Calculated properties

* cubic gallium arsenide, substitutional Sn on the As site, charge 0, spin 1/2, about C1 symmetry, nucleus: As with 4 Ga at 2.45 to 2.47 Å, 4.05 Å from the atom with the most spin: PBEsol on HSE06 geometries (remark: probably depends on the cell's size; sensitive to the k-mesh) quadrupole coupling eQVzz/h of ⁷⁵As 12.4 MHz, net spin on the atom (in its Voronoi cell) 0.042 electrons